We ran r2SCAN+rVV10 on the reaction AsH3(g) → AsH2* + H* (dissociative adsorption; AsH2 goes to the Si atom and H to the Ge atom) at the two atoms of one dimer (bare Si and bare Ge) on clean Si0.5Ge0.5(001)-(2×1) surface, pseudomorphically strained to Si (−2.0% strain) (slab model with a 2.36 nm² lateral cell) (remark: one random arrangement of the alloy) and found that its R(As-Si) in the transition-state geometry, new bond is 2.39 Å, its R(H-Ge) in the transition-state geometry, new bond is 2.03 Å, its TS bond length of the As–H bond that is cleaved is 1.69 Å and its lower bound on the imaginary frequency of the transition state is 846 cm-1.